Computed values

At the PBEsol ΔSCF on r2SCAN+rVV10 geometries level, a Si atom (bonded to 2 H and 2 N, and to O of the surface) of intact adsorbed SiH2(NEt2)2 on clean α-Al2O3(0001) surface (adsorbate coverage of 0.73 per nm²) (remark: not checked against measurements; partly dissociated, with a bond stretched by over 18%) shows a core-level Si 2p3/2 binding-energy shift (relative to Si bonded to 2 H and 2 N in gaseous SiH2(NEt2)2) of 0.32 eV. At the HSE06 ΔSCF on r2SCAN+rVV10 geometries level, a Si atom (in C5H13O2Si; bonded to 2 O and C, and to O of the surface) of the adsorbed product of the step O-H* + Si(nPr)(OMe)3 → O-Si(nPr)(OMe)2* + MeOH on α-cristobalite SiO2 (101) with silanol number αOH = 4.9 nm⁻² (single silanols) (adsorbate coverage of 0.61 per nm²) (remark: not checked against measurements; the product may have lower forms) shows a core-level Si 2p3/2 binding-energy shift (relative to Si bonded to 3 O and C in gaseous Si(nPr)(OMe)3) of 0.82 eV.